Calculated properties

Nb2CN (space group Imm2), (100) surface, 6.0 Å film by PBE → mean distance to the nearest neighbour 2.114 Å, distance between the film's outermost nuclei 4.273 Å, shortest distance between two atoms 2.026 Å
(1 1 0) rocksalt ZrN surface (space group Fm-3m, #225), film thickness 4.8 Å by PBEsol → mean distance to the nearest neighbour 2.210 Å, distance between the film's outermost nuclei 3.083 Å, shortest distance between two atoms 2.191 Å
(0 1 0) orthorhombic Ni$_{2}$GeSi surface (space group Pmc2$_{1}$, #26), film thickness 11.5 Å by PBE → mean distance to the nearest neighbour 2.307 Å, distance between the film's outermost nuclei 10.10 Å, shortest distance between two atoms 2.231 Å
full-Heusler NbFe2Al (space group Fm-3m), (110) surface, 6.3 Å film by PBE (remark: doubtful) → mean distance to the nearest neighbour 2.490 Å, distance between the film's outermost nuclei 4.393 Å, shortest distance between two atoms 2.436 Å
rutile HfO2 (space group P42/mnm), (001) surface, 4.8 Å film by PBEsol → mean distance to the nearest neighbour 1.990 Å, distance between the film's outermost nuclei 3.082 Å, shortest distance between two atoms 1.970 Å
(0 1 0) monoclinic GeSi$_{2}$N$_{4}$ surface (space group P2$_{1}$/m, #11), film thickness 5.9 Å by LDA → mean distance to the nearest neighbour 1.686 Å, distance between the film's outermost nuclei 4.934 Å, shortest distance between two atoms 1.609 Å
(1 1 0) cubic TiCo$_{2}$Hg surface (space group Fm-3m, #225), film thickness 4.3 Å by PBE → mean distance to the nearest neighbour 2.326 Å, distance between the film's outermost nuclei 3.095 Å, shortest distance between two atoms 2.209 Å
(1 1 1) cubic Ni surface (space group Fm-3m, #225), film thickness 10.0 Å by PBEsol → mean distance to the nearest neighbour 2.435 Å, distance between the film's outermost nuclei 7.954 Å, shortest distance between two atoms 2.431 Å
(1 0 0) orthorhombic RuIr$_{3}$O$_{8}$ surface (space group Cmmm, #65), film thickness 9.5 Å by PBEsol → mean distance to the nearest neighbour 1.947 Å, distance between the film's outermost nuclei 8.756 Å, shortest distance between two atoms 1.865 Å
beta-GaS (space group P6$_{3}$/mmc, #194), ultrathin sheet, 4 layers thick by PBE+D3(BJ) → mean distance to the nearest neighbour 2.355 Å, height between the outermost atoms 27.83 Å, mean spacing of the layers 7.720 Å
(10-10) NiAs-type MoN surface, film thickness 5.0 Å by PBEsol → mean distance to the nearest neighbour 2.065 Å, distance between the film's outermost nuclei 3.631 Å, shortest distance between two atoms 2.065 Å
(0 0 1) orthorhombic TiNiGe surface (space group Pnma, #62), film thickness 10.5 Å by LDA → mean distance to the nearest neighbour 2.402 Å, distance between the film's outermost nuclei 9.167 Å, shortest distance between two atoms 2.289 Å